According to r2SCAN+rVV10, triclinic MgSc2TaS6 (P-1) has a density ρ of 4.01 g/cm3, an energy relative to competing phases of 47 meV atom⁻¹, an E_coh per atom of 5.47 eV/atom and an electronic density of states at the Fermi level N(EF) of 0.14 per eV per atom.
At the HSE level, calcite-type AlBO3 (R-3c) shows a ΔHf of -2.83 eV/atom.
According to r2SCAN+U, tetragonal MgV2O4 (I41/a) has an energy by which the lowest altermagnetic ordering is favored over its best non-AM competitor of -2.5 meV per magnetic atom.
At the r²SCAN level, Na3Mg3Hf7TaN14 (R3) shows a K0 of 183 GPa.